With r2SCAN+rVV10, we obtain for a free-standing (101) film of 6 cation layers cut from tetragonal (P42/nmc) Hf0.5Zr0.5O2 (indexed on a 3.6 × 3.6 × 5.2 Å cell, Hf and Zr in alternate planes, with 2 H2O taken up on each face, doped with 1 La for Hf and 1 interstitial H per 45 Å² cell, dopants in the outermost cation layer at the face with the higher vacuum level before doping) (remark: not checked against measurements) an energy of solution of hexagonal La2O3 with uptake of H2O and formation of monoclinic HfO2 of -1.746 eV per La.